DFT results

Q: What does r²SCAN give for Cu2FeSnTe4 in I-42m, #121?
A: The phonon mean free path at 50% cumulative lattice thermal conductivity at 300 K (BTE, r2SCAN) is 169.9 nm and the 4ph scattering rate Γ_4ph normalised by the total rate for heat-carrying modes at 300 K (BTE with r2SCAN force constants) is 18.0 %.

Q: What does r²SCAN give for Gd6WO12 in R-3?
A: The phonon mean free path at 50% cumulative lattice thermal conductivity at 300 K (BTE, r2SCAN) is 45.7 nm and the 4ph scattering rate Γ_4ph normalised by the total rate for heat-carrying modes at 300 K (BTE with r2SCAN force constants) is 8.0 %.

Q: What does r2SCAN+rVV10 give for Y3AuO in Cmcm?
A: The phonon mean free path at 50% cumulative lattice thermal conductivity at 300 K (BTE, r2SCAN) is 27.0 nm and the 4ph scattering rate Γ_4ph normalised by the total rate for heat-carrying modes at 300 K (BTE with r2SCAN force constants) is 6.7 %.

Task: estimate the r²SCAN result for CrTiVTe4 in Cm, #8.
Answer: phonon mean free path at 50% cumulative lattice thermal conductivity at 300 K (BTE, r2SCAN) 18.3 nm and 4ph scattering rate Γ_4ph normalised by the total rate for heat-carrying modes at 300 K (BTE with r2SCAN force constants) 7.7 %